{"formula": "theta-Al2O3", "sg": "C2/m", "case": "vacancy of O, charge +1, spin 1/2, on the O site with 3 Al at a mean 1.83 Å, about Cs symmetry, nucleus: O with 4 Al at 1.84 to 1.99 Å, 4.19 Å from the atom with the most spin", "xc": "HSE06 hybrid DFT", "remark": "this charge is never the stable one", "local p-channel spin population (PAW-sphere projection) [electrons]": 0.014}
{"formula": "β-silicon nitride", "case": "Ge_Si-O_N associate, charge 0, spin 1/2, on the N site with 3 Si at a mean 1.73 Å, about Cs symmetry, nucleus: N with 2 Si at 1.72 Å and 1 Ge at 1.84 Å, 1.84 Å from the atom with the most spin", "xc": "HSE06 hybrid DFT", "remark": "this charge is never the stable one", "local p-channel spin population (PAW-sphere projection) [electrons]": 0.094}
{"formula": "IGZO (InGaZnO4)", "sg": "No. 10", "case": "Li_Zn-N_O associate, Ga and Zn ordered in rows, charge +3, spin 1/2, on the O site with 2 Ga and 2 Zn at a mean 1.99 Å, about C1 symmetry, nucleus: N with 2 O at 1.32 to 1.38 Å and 1 Li at 1.86 Å, part of the defect and with the most spin", "xc": "HSE06 hybrid DFT", "local p-channel spin population (PAW-sphere projection) [electrons]": 0.469}
{"formula": "beta-Ga2O3", "sg": "C2/m", "case": "F on O's site next to N on O's site, charge +1, spin 1/2, on the O site with 3 Ga at a mean 1.91 Å and the O site with 3 Ga at a mean 1.87 Å, about C1 symmetry, nucleus: N with 3 Ga at 1.89 to 1.93 Å, part of the defect and with the most spin", "xc": "HSE06 hybrid DFT", "local p-channel spin population (PAW-sphere projection) [electrons]": 0.577}
{"formula": "wurtzite GaN", "sg": "P63mc", "case": "vacancy of Ga next to a vacancy of N, charge +1, spin 1/2, about C1 symmetry, nucleus: N with 3 Ga at 1.85 to 1.87 Å, 3.45 Å from the atom with the most spin, mean of 2 alike", "xc": "HSE06 hybrid DFT", "local p-channel spin population (PAW-sphere projection) [electrons]": 0.021}
{"formula": "low quartz (silica)", "case": "B_Si-P_Si associate, charge +1, spin 1/2, about C1 symmetry, nucleus: O with 1 B at 1.46 Å and 1 Si at 1.67 Å, 2.17 Å from the atom with the most spin", "xc": "HSE06 hybrid DFT", "local p-channel spin population (PAW-sphere projection) [electrons]": 0.368}
{"formula": "hexagonal lanthanum oxide", "sg": "No. 164", "case": "O_i, charge +1, spin 1/2, about Ci symmetry, nucleus: O with 4 La at 2.38 to 2.41 Å and 1 O at 2.60 Å, 2.6 Å from the atom with the most spin, mean of 2 alike", "xc": "HSE06 hybrid DFT", "remark": "this charge is never the stable one", "local p-channel spin population (PAW-sphere projection) [electrons]": 0.028}
{"formula": "monoclinic hafnium oxide", "sg": "No. 14", "case": "La_Hf-V_O associate, charge -2, spin 1/2, on the O site with 3 Hf at a mean 2.08 Å, about C1 symmetry, nucleus: O with 3 Hf at 2.05 to 2.10 Å, 3.7 Å from the atom with the most spin", "xc": "HSE06 hybrid DFT", "local p-channel spin population (PAW-sphere projection) [electrons]": 0.017}
{"formula": "wurtzite aluminum nitride", "sg": "No. 186", "case": "Si_N, charge +1, spin 1, about Cs symmetry, nucleus: N with 4 Al at 1.88 to 1.91 Å, 3.25 Å from the atom with the most spin", "xc": "HSE06 hybrid DFT", "local p-channel spin population (PAW-sphere projection) [electrons]": 0.027}
{"formula": "monoclinic zirconia", "sg": "No. 14", "case": "V_O-V_Zr associate, charge -1, spin 1/2, on the O site with 3 Zr at a mean 2.09 Å, about C1 symmetry, nucleus: O with 2 Zr at 2.15 to 2.22 Å, with the most spin", "xc": "HSE06 hybrid DFT", "remark": "this charge is never the stable one", "local p-channel spin population (PAW-sphere projection) [electrons]": 0.707}
{"formula": "wurtzite ZnO", "sg": "P63mc", "case": "Cu on Zn's site next to N on O's site, charge +2, spin 1, about Cs symmetry, nucleus: O with 4 Zn at 1.94 to 1.97 Å, 2.89 Å from the atom with the most spin, mean of 2 alike", "xc": "HSE06 hybrid DFT", "local p-channel spin population (PAW-sphere projection) [electrons]": 0.009}
{"formula": "HZO (HfZrO4)", "sg": "No. 7", "case": "V_Hf-V_O associate, polar orthorhombic phase, Hf and Zr in alternate (001) planes, charge -1, spin 1/2, on the O site with 2 Hf and 1 Zr at a mean 2.11 Å, about C1 symmetry, nucleus: O with 1 Hf at 2.09 Å and 2 Zr at 2.10 to 2.12 Å, 2.72 Å from the atom with the most spin", "xc": "HSE06 hybrid DFT", "remark": "this charge is never the stable one", "local p-channel spin population (PAW-sphere projection) [electrons]": 0.016}
{"formula": "disilicon dinitride oxide (Si2N2O)", "sg": "No. 36", "case": "Cu_Si, charge 0, spin 3/2, about C1 symmetry, nucleus: O with 1 Si at 1.60 Å and 1 Cu at 1.81 Å, 1.81 Å from the atom with the most spin", "xc": "HSE06 hybrid DFT", "local p-channel spin population (PAW-sphere projection) [electrons]": 0.148}
{"formula": "bixbyite In2O3", "sg": "Ia-3", "case": "interstitial N, charge +1, spin 1, about C1 symmetry, nucleus: N with 1 O at 1.25 Å and 3 In at 2.25 to 2.42 Å, part of the defect and with the most spin", "xc": "HSE06 hybrid DFT", "local p-channel spin population (PAW-sphere projection) [electrons]": 0.761}
{"formula": "c-boron nitride", "case": "B_i, charge +2, spin 1/2, about C3v symmetry, nucleus: N with 5 B at 1.48 to 1.71 Å, 1.48 Å from the atom with the most spin, mean of 3 alike", "xc": "HSE06 hybrid DFT", "remark": "this charge is never the stable one", "local p-channel spin population (PAW-sphere projection) [electrons]": 0.017}
{"formula": "rutile tin dioxide", "case": "Si_Sn, charge +1, spin 1/2, about C2v symmetry, nucleus: O with 1 Si at 2.13 Å and 2 Sn at 2.24 Å, with the most spin", "xc": "HSE06 hybrid DFT", "local p-channel spin population (PAW-sphere projection) [electrons]": 0.709}
{"formula": "MgO", "sg": "Fm-3m", "case": "B on Mg's site, charge 0, spin 1/2, about C3v symmetry, nucleus: O with 5 Mg at 1.96 to 2.06 Å, 2.76 Å from the atom with the most spin, mean of 3 alike", "xc": "HSE06 hybrid DFT", "local p-channel spin population (PAW-sphere projection) [electrons]": 0.021}
{"formula": "tetragonal germanium dioxide", "case": "V_Ge, charge -1, spin 1/2, about Cs symmetry, nucleus: O with 1 O at 1.33 Å, part of the defect and with the most spin", "xc": "HSE06 hybrid DFT", "remark": "the state is in doubt", "local p-channel spin population (PAW-sphere projection) [electrons]": 0.653}